Formula; System; Theory; Remark; Shear domain-wall energy per unit length in the FK model [eV/nm]; Tensile domain wall energy γDW from the Frenkel-Kontorova model [eV/nm]; Frenkel–Kontorova soliton width for a tensile wall [nm]
a parallel bilayer of InSe sliding from AbbA BccB to AbbA CaaC stacking; sites lettered from the bottom, anions in capitals; LDA; not checked against measurements; 0.687; 1.149; 5.46
a parallel bilayer of WSe2 sliding from AbA BcB to AbA CaC stacking; sites lettered from the bottom, anions in capitals; r²SCAN+rVV10; not checked against measurements; 0.904; 1.426; 7.03
parallel-stacked bilayer MoSe2 along the AbA BcB → AbA CaC sliding path; under +1% biaxial strain, stacking listed bottom to top, anions in uppercase; optB86b-vdW; "not checked against measurements; sensitive to the choice of valence shells"; 0.893; 1.430; 5.80
parallel-stacked bilayer MoS2 along the AbA BcB → AbA CaC sliding path; under -1% biaxial strain, stacking listed bottom to top, anions in uppercase; LDA; not checked against measurements; 1.119; 1.797; 5.89
bilayer of WSSe (S-W-Se from the bottom) on WSSe (Se-W-S from the bottom) sliding from AbA BcB to AbA CaC stacking; stacking sequence read from the bottom up, capital letters denote anions; rev-vdW-DF2; "not checked against measurements; sensitive to the choice of valence shells"; 1.002; 1.577; 6.34
a bilayer of α-In2Se3 (fourfold side down) on α-In2Se3 (fourfold side up) sliding from AcBbA BcCaB to AcBbA CaAbC stacking; at -4% biaxial strain, sites lettered from the bottom, anions in capitals; LDA; "not checked against measurements; a layer's own planes slip at some shifts, so it may keep its form only by symmetry"; 0.611; 1.189; 7.37
two-layer H-MoTe2 slab in parallel orientation shearing from AbA-BcB to AbA-CaC stacking order; under +1% biaxial strain, stacking listed bottom to top, anions in uppercase; LDA; not checked against measurements; 1.040; 1.661; 4.62
parallel-stacked bilayer WS2 along the AbA BcB → AbA CaC sliding path; under +2% biaxial strain, stacking listed bottom to top, anions in uppercase; optB86b-vdW; "not checked against measurements; sensitive to the choice of valence shells"; 0.935; 1.490; 6.38
antiparallel bilayer PtSe2 sliding from AbC AcB to AbC BaC stacking; compressive normal stress of 1 GPa across the layers, letters run bottom to top, capital letters denote anions; r²SCAN+rVV10; not checked against measurements; 1.055; 1.758; 4.39